[PBEsol on HSE06 geometries] diamond cubic Si (space group Fd-3m), Al on Si's site next to interstitial Co, charge 0, spin 1, about C3v symmetry, nucleus: Si with 4 Si at 2.35 to 2.36 Å, 4.58 Å from the atom with the most spin, mean of 3 alike: atomic spin population (Voronoi partitioning) = 0.009 electrons